NiRu7Si12 (C222); PBEsol; density of states within about 0.4 eV of the Fermi energy: 0.338 states/eV per atom